TeMoN3F3 (space group Cm)
functional: PBE
remark: doubtful
orientationally averaged effective hole mass (harmonic average): 0.228 m_0

WMoSTe2Se (space group Pmn21), +1.2% biaxial strain in the (010) plane
functional: MACE-MPA-0+D3(BJ) (machine-learned potential)
E(ε) − E(0): 3.241 meV atom⁻¹
mean in-plane stress (negative in compression): 1.963 GPa

Nb1 O8 Ti3 (space group C222), +1.5% shear strain between [100] and [010]
functional: PBE
remark: doubtful
DOS near E<sub>F</sub> (about ±0.4 eV): 0.348 states/eV per atom
spin polarization near E<sub>F</sub>: 26.76 %

Fe1 O6 Ru1 Ti2 (space group R3), -2.25% uniaxial strain along [11-20]
functional: PBEsol
lattice constant c: 14.54 Å
mass density: 6.073 g/cm^3
average nearest-neighbor distance ⟨d<sub>NN</sub>⟩: 1.930 Å
shortest Ru nearest-neighbour distance: 2.026 Å
longest Ru bond length in the first coordination shell: 2.089 Å
mean strain normal to the load axis: 0.968 %

ordered Ga<sub>0.6</sub>Al<sub>0.4</sub>P (space group Cm), -1% uniaxial strain along [100]
functional: LDA
mean atomic volume: 19.7 A^3/atom

Co4 Hf1 Si4 Zr1 (space group C2/m), +1.5% biaxial strain in the (100) plane, other dimensions held
functional: PBE
DOS near E<sub>F</sub> (about ±0.2 eV): 0.607 states/eV per atom
E(ε) − E(0): 7.880 meV atom⁻¹
mean in-plane stress (negative in compression): 5.937 GPa

Bi3SbTe6 (space group Pm), +4.5% biaxial strain in the (001) plane, other dimensions held
functional: MACE-MPA-0+D3(BJ) (machine-learned potential)
E(ε) − E(0): 34.52 meV atom⁻¹
mean in-plane stress (negative in compression): 3.317 GPa

CdI2-type HfS<sub>2</sub>, -3% biaxial strain in the (0001) plane
functional: PBE+D3(BJ)
mean atomic volume: 20.4 A^3/atom